Within HISS, an interstitial H defect in the near-interface region of a SiO2/4H-SiC(11-20) stack (0.1 Å into the amorphous SiO2 from interface 1, bonded to 1 C at charge +1, bonded to 2 Si at charge -1) (remark: one site in one model; shallow levels aren't counted; its depth differs with its charge) is found to have a q(E_F = E_VBM), 4H-SiC of 1 e and a stable charge state at the CBM of 4H-SiC of -1 e.